Compound, Space group, Case, Theory, Result
Ba1 Mg2 Sb2, "P-3m1, #164", "temperature: 300, bands: hse06, carriers: electrons, doping: 19", phonons at Γ and the response to a field (r²SCAN), static permittivity entered in the AMSET transport calculation 14.5; effective polar optical phonon energy 21 meV
(103) Pd3 Se4 surface, "C2/m, #12", -, LDA, work function 5.35 eV